Computed values

Formula & Case & Functional & Remark & E$_{B}$(Zr 3d5/2) (adsorbate-free surface E$_{vac}$ = 0, calibrated to one experimental line) [eV] \\
\hline
pristine ($\bar{1}$11) facet of m-ZrO$_{2}$ & surface Zr atom (bonded to 6 O, and to F of the adsorbate; 1.6 Å below the adsorbate-free surface's top heavy atom; one of 3 alike) beside the adsorbed product of the step WF5* → WF4* + F* (earlier: WF6 dissociates at its bond to F), adsorbed at a surface density of 0.75 × 10¹⁴ per cm² & PBEsol ΔSCF on r²SCAN+rVV10 geometries & its lab check passed, but had no case like this; its calibration, in a metal, may not carry over; the product may have lower forms; less sure for a transition metal in a compound & 186.71 \\